{"compound": "fcc Gd", "method": "DFT-r2SCAN", "first-neighbor distance r(Gd–Gd) [Å]": 3.67}
{"compound": "Ti₄Mo₂Ge₃C₃", "space_group": "C2/c", "method": "DFT-r2SCAN", "nearest-neighbour bond length d(Mo–C) [Å]": 2.08, "nearest-neighbour bond length d(Ti–C) [Å]": 2.10, "nearest-neighbour bond length d(Mo–Ge) [Å]": 2.69}
{"compound": "TiMn₂Pt₃", "space_group": "Cmmm", "method": "DFT-r2SCAN", "nearest-neighbour bond length d(Mn–Pt) [Å]": 2.72, "nearest-neighbour bond length d(Ti–Pt) [Å]": 2.72}
{"compound": "CaLa₃Ga₂", "space_group": "Pmc2₁", "method": "DFT-r2SCAN", "nearest-neighbour bond length d(La–Ga) [Å]": 3.08, "nearest-neighbour bond length d(Ca–Ga) [Å]": 3.27}
{"compound": "Pb₂UF₈", "space_group": "I4/mmm", "method": "r²SCAN+U", "nearest-neighbour bond length d(U–F) [Å]": 2.30, "nearest-neighbour bond length d(Pb–F) [Å]": 2.56}
{"compound": "RbTl₂TaCl₈", "space_group": "P2/m", "method": "r²SCAN+rVV10", "nearest-neighbour bond length d(Ta–Cl) [Å]": 2.33, "nearest-neighbour bond length d(Tl–Cl) [Å]": 2.89, "nearest-neighbour bond length d(Rb–Cl) [Å]": 3.36}
{"compound": "Ag₇Al", "space_group": "P4/mmm", "method": "DFT-r2SCAN", "first-neighbor distance r(Ag–Ag) [Å]": 2.85, "nearest-neighbour bond length d(Ag–Al) [Å]": 2.85}
{"compound": "BaAgGaGe₂", "space_group": "I4̄m2", "method": "DFT-r2SCAN", "first-neighbor distance r(Ge–Ge) [Å]": 2.54, "nearest-neighbour bond length d(Ag–Ge) [Å]": 2.70, "nearest-neighbour bond length d(Ga–Ge) [Å]": 2.70, "nearest-neighbour bond length d(Ba–Ge) [Å]": 3.52}
{"compound": "Ba₂Mg₆Au₃", "space_group": "P6̄2m", "method": "DFT-r2SCAN", "nearest-neighbour bond length d(Mg–Au) [Å]": 2.72, "nearest-neighbour bond length d(Ba–Au) [Å]": 3.53}
{"compound": "Ac₂SeCl₂", "space_group": "R3̄m", "method": "r²SCAN+rVV10", "nearest-neighbour bond length d(Ac–Cl) [Å]": 3.05, "nearest-neighbour bond length d(Ac–Se) [Å]": 3.07}
{"compound": "LaZn3Ge2", "space_group": "C2/m", "method": "DFT-r2SCAN", "nearest-neighbour bond length d(Zn–Ge) [Å]": 2.54, "nearest-neighbour bond length d(La–Ge) [Å]": 3.12}
{"compound": "ScHf₂Zr₃", "space_group": "P6̄2m", "method": "DFT-r2SCAN", "nearest-neighbour bond length d(Hf–Zr) [Å]": 3.15, "nearest-neighbour bond length d(Sc–Zr) [Å]": 3.18}
{"compound": "V₂RhPd₃", "space_group": "Pmm2", "method": "DFT-r2SCAN", "nearest-neighbour bond length d(V–Rh) [Å]": 2.61, "nearest-neighbour bond length d(Rh–Pd) [Å]": 2.67, "nearest-neighbour bond length d(V–Pd) [Å]": 2.67}
{"compound": "CsKWS4", "space_group": "P21/m", "method": "r²SCAN+rVV10", "nearest-neighbour bond length d(W–S) [Å]": 2.19, "nearest-neighbour bond length d(K–S) [Å]": 3.19, "nearest-neighbour bond length d(Cs–S) [Å]": 3.55}
{"compound": "Ta₅W₄Au", "space_group": "P4/mmm", "method": "DFT-r2SCAN", "nearest-neighbour bond length d(Ta–W) [Å]": 2.74, "nearest-neighbour bond length d(Ta–Au) [Å]": 2.87}
{"compound": "YPdAuIn", "space_group": "F-43m", "method": "DFT-r2SCAN", "nearest-neighbour bond length d(Au–In) [Å]": 2.97, "nearest-neighbour bond length d(Pd–In) [Å]": 2.97, "nearest-neighbour bond length d(Y–Pd) [Å]": 2.97}
{"compound": "CrGa₂Al₈", "space_group": "C2/m", "method": "DFT-r2SCAN", "first-neighbor distance r(Al–Al) [Å]": 2.73, "nearest-neighbour bond length d(Cr–Al) [Å]": 2.74, "nearest-neighbour bond length d(Ga–Al) [Å]": 2.74}
{"compound": "KBrCl6", "space_group": "C2/m", "method": "r²SCAN+rVV10", "first-neighbor distance r(Cl–Cl) [Å]": 2.04, "nearest-neighbour bond length d(Br–Cl) [Å]": 2.40, "nearest-neighbour bond length d(K–Cl) [Å]": 3.14}
{"compound": "Mg₃CoPd₁₂", "space_group": "P4/mmm", "method": "DFT-r2SCAN", "nearest-neighbour bond length d(Co–Pd) [Å]": 2.71, "first-neighbor distance r(Pd–Pd) [Å]": 2.71, "nearest-neighbour bond length d(Mg–Pd) [Å]": 2.76}
{"compound": "La₂Ag₃ZnGa₄", "space_group": "P4̄m2", "method": "DFT-r2SCAN", "nearest-neighbour bond length d(Ag–Ga) [Å]": 2.55, "nearest-neighbour bond length d(Zn–Ga) [Å]": 2.61, "nearest-neighbour bond length d(La–Ga) [Å]": 3.36}
{"compound": "Rb₆MnI₈", "space_group": "R3̄", "method": "r²SCAN+U+rVV10", "nearest-neighbour bond length d(Mn–I) [Å]": 2.97, "nearest-neighbour bond length d(Rb–I) [Å]": 3.62}
{"compound": "BaRh₂Zn₂", "space_group": "I4/mmm", "method": "DFT-r2SCAN", "nearest-neighbour bond length d(Rh–Zn) [Å]": 2.49, "nearest-neighbour bond length d(Ba–Rh) [Å]": 3.36}
{"compound": "LaNiCu₂Zn", "space_group": "Imm2", "method": "DFT-r2SCAN", "nearest-neighbour bond length d(Ni–Cu) [Å]": 2.43, "nearest-neighbour bond length d(Ni–Zn) [Å]": 2.45, "nearest-neighbour bond length d(La–Ni) [Å]": 3.04}
{"compound": "CoRuRh4", "space_group": "Pmmm", "method": "DFT-r2SCAN", "first-neighbor distance r(Rh–Rh) [Å]": 2.57, "nearest-neighbour bond length d(Co–Rh) [Å]": 2.64, "nearest-neighbour bond length d(Ru–Rh) [Å]": 2.66}